First-principles data

| Formula | Case | Functional | Remark | Result |
|---|---|---|---|---|
| amorphous Si$_{3}$N$_{4}$ substrate covered with NH$_{2}$ at 4.3 per nm² and NH at 4.3 per nm² | etch step (*N)2(*NH)SiF + HF(g) + NH3(g) → (*N)2SiF2 + *NH2 + NH3(g) (HF breaking the Si-N back bond (to *NH), with NH3 as the proton's relay), Si center, neighbors before reaction F (1.61 Å), N (1.70 Å), N (1.78 Å) and N (1.82 Å), scission of the 1.70 Å bond, 1.16 nm² cell | RPBE//r²SCAN+rVV10 | not checked against measurements; a proton is already shared or passed in the adsorbed state; one patch of a glass that a learned potential made; one site of one small amorphous model; the surface is metastable, as it has a lower form | ΔE$_{ads}$ of the co-adsorbed reactant pair (negative if favorable) -0.85 eV |
| amorphous SiO2 with 1.4 free OH per nm² | etch step (*O)2Si(OH)2 + H2O(g) + H2O(g) → (*O)Si(OH)3 + *OH + H2O(g) (H2O breaking the Si-O back bond, with a second H2O as the proton's relay; once the site has reacted with 1 H2O), at the Si that starts bonded to O at 1.61, O at 1.63, O at 1.63 and O at 1.64 Å, whose 1.61 Å bond breaks, 1.45 nm² cell | HSE06-D3(BJ)//r²SCAN+rVV10 | not checked against measurements; one patch of a glass that a learned potential made; one site of one small amorphous model; the surface is metastable, as it has a lower form | ΔE$_{ads}$ of the co-adsorbed reactant pair (negative if favorable) -2.16 eV; reaction energy from separated reactants to separated products -0.40 eV; net energy change from separated reactants to separated products at the best site located -0.67 eV; energy of reaction from infinitely separated reactants to surface-bound products prior to desorption -0.81 eV |